{"formula": "shorted PbTiO₃ FeCAP (P4mm phase, (001) orientation) with SrO-terminated SrRuO₃(001) on both sides", "case": "17 cation planes thick, ending in TiO2, cubic perovskite SrRuO3 strained to fit the film, abrupt single-domain model, with Nb in place of all the outermost cations at its top interface, polarized away from the top interface, reached by spontaneous reversal from the opposite polarity, planes counted from the interface that the polarization points away from", "xc": "r2SCAN+rVV10", "remark": "not checked against measurements", "Fermi-level density of states of cation layer 7 [per eV per cation]": 0.0072, "Fermi-level density of states of cation layer 8 [per eV per cation]": 0.00055, "Fermi-level density of states of cation layer 9 [per eV per cation]": 0.053, "Fermi-level density of states of cation layer 10 [per eV per cation]": 0.0017, "Fermi-level density of states of cation layer 11 [per eV per cation]": 0.18, "Fermi-level density of states of cation layer 12 [per eV per cation]": 0.0032}
{"formula": "w-Ga₀.₆₇Sc₀.₃₃N(0001) capacitor (Au(111) electrodes, shorted, V = 0)", "case": "fcc gold constrained to the film's in-plane cell, ordered alloy 8 cationic layers thick with minority cations along zigzag chains, one domain, sharp interfaces, polarization directed away from the electrode next to the first layer", "xc": "r2SCAN+rVV10", "remark": "not checked against measurements", "Fermi-level density of states of cation layer 7 [per eV per cation]": 0.0064, "Fermi-level density of states of cation layer 8 [per eV per cation]": 0.031}